Calculations on tetragonal P42/nmc Hf0.5Zr0.5O2 with La substituting 12.5% of the cation sites and charge-compensating vacancies on 3.12% of the O sites (+2% biaxial strain relative to the polar phase's (111) plane, lowest-energy orientation for this phase, one Hf14Zr14La4O62 SQS cell) with DFT-r2SCAN (remark: the same calculation in r2SCAN+rVV10 missed its lab check; the tetragonal cell is distorted, and is tetragonal only on average) yield a mean static relative permittivity at constant strain of 48.6, a static permittivity normal to the film at fixed strain, with its fourfold axis at about 55° to the film's normal of 41.3, a smallest principal component of the clamped static dielectric tensor of 29.3, an intermediate principal value of the clamped static dielectric tensor of 42.2 and a greatest principal value of the static relative permittivity tensor at zero strain change of 74.2.

Calculations on a surface Zn atom (bonded to H and 3 O; 3.4 Å below the adsorbate-free surface's top heavy atom) beside intact adsorbed SiHCl3 on amorphous InGaZnO4 with a surface OH density of 6.9 nm⁻² (adsorbed at a surface density of 0.86 × 10¹⁴ per cm²) with PBEsol ΔSCF on r2SCAN+rVV10 geometries (remark: its lab check passed, but had no case like this; one small patch, and a learned potential made the glass; the surface is metastable, as it has a lower form; its calibration, in a metal, may not carry over; at best metastable, as a reacted form is lower; a bond of the surface opens) yield a Zn 2p3/2 binding energy (referenced to the vacuum level of the adsorbate-free surface, calibrated to one measured line) of 1025.98 eV.

With DFT-HSE06, we obtain for substitutional N at the O site in a-InGaZnO with In:Ga:Zn = 2:2:1 (3-fold O site, pre-defect distances 1.83/1.87 Å to Ga and 2.19 Å to In) (remark: a learned potential made the glass; not checked against measurements, and a related check on crystals missed; one site in one model) a transition level ε(+1/-1) measured from the VBM of 1.79 eV.

Calculations on gaseous CoH2Cl (name: chlorodihydridocobalt) with ωB97X-D3(BJ) (remark: a ground state's spin is unsure; a species has a lower, rearranged form) yield a charge on the Co atom from Hirshfeld population analysis (HPA) of 0.26 e, a Hirshfeld net atomic charge on each hydrogen of -0.03 e and a charge on the Cl atom from Hirshfeld population analysis (HPA) of -0.20 e.

Calculations on wurtzite-structure Al0.75Sc0.25N with 8.33% of its cation sites occupied by Y ((0001) film, +3% biaxial strain, one Al32Sc12Y4N48 SQS) with r2SCAN+rVV10 (remark: not checked against measurements) yield a lattice parameter a of 3.382 Å and a c of 4.843 Å.

Calculations on CH3C(C)CH(ads) → CH3CC(ads) + CH(ads) on Ni(111) with optB88-vdW//rev-vdW-DF2 (remark: not checked against measurements) yield a reaction energy at infinite separation of the adsorbed species of 0.02 eV.

Calculations on the gas-phase dissociation GeHI2⁻ → GeHI + I⁻ with ωB97M-V//ωB97X-D3(BJ) (remark: not checked against measurements) yield a dissociation energy (T = 0 K) of 1.65 eV.

With harmonic transition-state theory on rev-vdW-DF2, we obtain for the reaction CH2CHCHC* → CHCHCHC* + H* on Si-terminated hexagonal MoSi2(10-11) (remark: this method missed its lab check on barriers; the barrier may be too low, as DFT didn't follow the whole path) a log10 of the rate constant of the forward reaction in s⁻¹ at 200 °C of 4.9, a log10 of the rate constant of the forward reaction in s⁻¹ at 300 °C of 6.3, a log10 of the rate constant of the forward reaction in s⁻¹ at 400 °C of 7.3 and a log10 of the reverse rate coefficient in s⁻¹ per surface site at 300 °C, for unit coverages of the reacting species of 4.1.

With r2SCAN+rVV10 on rev-vdW-DF2 geometries, we obtain for an ordered monolayer of the phosphonic acid C18H39O3P (R-PO(OH)2 → RPO3* + H2, R = octadecyl) on bare Cu(100) (remark: not checked against measurements; a small difference, which magnifies errors) an energy change per molecule added on taking the packing density from 3.94 to 4.51 per nm² (negative if energy is released) of -1.1 eV and an energy change per molecule added on taking the packing density from 4.51 to 5.26 per nm² (negative if energy is released) of 1.2 eV.

With scalar-relativistic r2SCAN, we obtain for an isolated neutral Cs–Pb atom pair (lowest of the calculated electronic states) an energy spacing of the two most stable electronic configurations identified at an interatomic distance of 0.7 Å of 0.12 eV, an energy spacing of the two most stable electronic configurations identified at an interatomic distance of 0.8 Å of 0.25 eV, an energy spacing of the two most stable electronic configurations identified at an interatomic distance of 0.9 Å of 0.08 eV, an energy spacing of the two most stable electronic configurations identified at an interatomic distance of 1 Å of 0.13 eV, an energy spacing of the two most stable electronic configurations identified at an interatomic distance of 1.1 Å of 0.81 eV and an energy spacing of the two most stable electronic configurations identified at an interatomic distance of 2.2 Å of 0.97 eV.

With HISS, we obtain for substitutional N on the O site in amorphous In-Zn-O (In:Zn = 1:5) (O site with nearest neighbors before doping at 2.02, 2.04, 2.05 Å (Zn) and 2.30 Å (In), E_C − E_F = 0, energies referred to ½N2 and ½O2) (remark: a learned potential made the glass; not checked against measurements, and a related check on crystals missed; a single hole may be bound too weakly; one site in one model) a formation energy of the defect in the 0 charge state of 4.79 eV.

With r2SCAN+rVV10, we obtain for HfF4(ads) on Si0.5Ge0.5(100)-(2×1)-H, with two H per dimer, one on each atom (molecular adsorption, coverage 0.82 nm⁻²) (remark: not checked against measurements; one random arrangement of the alloy) an adsorption energy, defined as E(adsorbate/surface) − E(surface) − E(free adsorbate) of -0.62 eV.

Calculations on a nitrogen interstitial defect in Al3Ti in I4/mmm, No. 139 (1 bar N2 atmosphere, in the absence of compound formation) with RPBE on rescaled r2SCAN geometries (remark: not checked against measurements; beyond the dilute limit, so only a formal value) yield a log10 of the nitrogen solubility (atoms per host atom) at 100 °C of 0.3 and a log10 of the nitrogen solubility (atoms per host atom) at 400 °C of -1.9.

Calculations on the gas-phase dissociative ionization e⁻ + Ni(dmap) → Ni + dmap⁺ (rearranged) + 2 e⁻ (dmap: 1-dimethylamino-2-propoxo) with PBE0-D3(BJ)//ωB97X-D3(BJ) (remark: not checked against measurements; the double hybrid and the other functionals disagree) yield a 0 K thermochemical threshold energy of 8.39 eV.

With optB88-vdW//r2SCAN+rVV10, we obtain for the reaction LaCp3 → C15H14La* + H* (by C-H scission; LaCp3 = tris(cyclopentadienyl)lanthanum) on bare tungsten(110) (1.13 nm² supercell) (remark: not checked against measurements) an annealed-surface reaction energy, separated reactants to adsorbed products of -3.82 eV.

With DFT-r2SCAN, we obtain for an In atom (bonded to 4 O; to 5 O without the defect; 3.89 Å from the defect) at an O vacancy (charge +2; the missing O was bonded to 1 In, 1 Ga and 2 Zn; nearest metals Zn at 2.1 Å, In at 2.5 Å, Ga at 2.6 Å, Zn at 2.7 Å and Zn at 3.5 Å) in amorphous In-Ga-Zn oxide (In:Ga:Zn = 4:2:3) (remark: not checked against measurements; a learned potential made the glass; includes a lasting rearrangement of the glass; without the cell's charged background, about 0.2 eV higher per unit of positive charge; with the core hole its sign may differ) an initial-state In 1s core-level binding energy shift relative to the In average in the defect-free film of 0.14 eV and a change in the atom's initial-state In 1s binding energy on introducing the defect of 0.03 eV.

Calculations on the reaction Ir(hfac)(CO)2* + H* → Ir(CO)2* + Hhfac* on Ir(111) (Hhfac: hexafluoroacetylacetone (enol), hfac: hexafluoroacetylacetonate) with optB88-vdW//rev-vdW-DF2 (remark: this method puts whole depositions too far uphill) yield a reaction energy at infinite separation of the adsorbed species of 0.16 eV.

Calculations on the gas-phase DEA channel SnCl3(NH2) + e⁻ → SnCl3 + NH2⁻ with r2SCAN-D4//ωB97X-D3(BJ) (remark: not checked against measurements) yield a 0 K thermochemical threshold energy of 2.23 eV.

Calculations on surface-bound SiI2OCH3 on silicon-terminated TaSi2(10-12) with r2SCAN+rVV10//rev-vdW-DF2 (remark: the same calculation in rev-vdW-DF2 missed its lab check) yield a ΔE_f (references: CH4(g), H2O(g), SiH4(g), HI(g), H2(g)) of -2.58 eV.

Calculations on the reaction Ru(dmpd)2 → C14H21Ru* + H* (by C-H scission; Ru(dmpd)2 = bis(2,4-dimethylpentadienyl)ruthenium) at a full inhibitor layer of bis(dimethylamino)dimethylsilane (bound by SiMe2(NMe2)2 → SiC6H17N2* + ½ H2; 1.9 per nm²) on bare Ru(0001) (1.57 nm² cell) with optB88-vdW//r2SCAN+rVV10 (remark: not checked against measurements; a product has no bond to the surface, and might desorb; the inhibitors move aside, over an unknown barrier) yield a ΔE_rxn (separated reactants → adsorbed products) of 0.70 eV.

Calculations on the reaction CHNH* → CH* + NH* on Si-terminated NbSi2(10-12) with harmonic transition-state theory on rev-vdW-DF2 (remark: this method missed its lab check on barriers; the surface itself rearranges) yield a log10 of the reverse rate coefficient in s⁻¹ per surface site at 300 °C, for unit coverages of the reacting species of -2.6.

With scalar-relativistic LDA, we obtain for an isolated neutral Cl–Mo atom pair (lowest state found, E(AB) − E(A) − E(B)) (remark: not checked against measurements) a pair interaction energy at an interatomic distance of 2 Å of -3.991 eV.

With scalar-relativistic ωB97M-V, we obtain for an isolated neutral Kr–Bi atom pair (lowest state found, E(AB) − E(A) − E(B)) (remark: not checked against measurements; lacks spin-orbit coupling, which matters here) a pair interaction energy at an interatomic distance of 1.8 Å of 14.99 eV, a pair interaction energy at an interatomic distance of 2 Å of 7.662 eV, a pair interaction energy at an interatomic distance of 2.2 Å of 4.088 eV, a pair interaction energy at an interatomic distance of 2.4 Å of 2.381 eV, a pair interaction energy at an interatomic distance of 2.6 Å of 1.602 eV and a pair interaction energy at an interatomic distance of 2.8 Å of 0.995 eV.

Calculations on the gas-phase dissociative ionization e⁻ + CHF2CF2CHF2 → CHF2CFCHF2⁺ + F + 2 e⁻ (parent molecule: 1,1,2,2,3,3-hexafluoropropane) with B2GP-PLYP-D3(BJ)//ωB97X-D3(BJ) (remark: this method's mean absolute error is over its lab check's limit) yield a 0 K thermochemical threshold energy of 14.34 eV.